Calculated properties

formula & symmetry & system & method & remark & result \\
\hline
3C-SiC & #216 & iron at the carbon position, defect charge +2, 2S = 2, off-center Fe (vacancy-interstitial-like geometry), n_def = 1×10²⁰ cm⁻³, phonon-carrier scattering not included & r2SCAN + T-matrix and Boltzmann transport & this method missed its lab check on dopants that give free carriers; the defect's scattering is probably a little low; leaves out scattering by the defect's spin or reorientation; may not be converged in the phonon mesh & lattice thermal conductivity at 300 K with defect scattering from force-constant changes only 247 W m-1 K-1 \\
GaInZnO4 & #160 & germanium at the gallium position, orientationally averaged, ordered configuration, +1 charge state, without scattering by free carriers & HSE06 (partly with r2SCAN force constants) + T-matrix and Boltzmann transport & the same calculation in r2SCAN missed its lab check on dopants that give free carriers; the defect's scattering is probably a little low; the real, disordered material conducts heat much less well & lattice thermal conductivity (LTC) with 1 × 10^17 defects/cm^3 at T = 300 K 25.4 W m-1 K-1; lattice thermal conductivity (LTC) with 1 × 10^18 defects/cm^3 at T = 300 K 25.4 W m-1 K-1; lattice thermal conductivity κl (300 K, 1e19 defects/cm³) 25.3 W m-1 K-1; lattice heat conductivity for 1 × 10²⁰ defects per cubic centimetre at 300 K 24.9 W m-1 K-1; κL at 300 K with 1 × 10²¹ defects/cm³ 21.8 W m-1 K-1 \\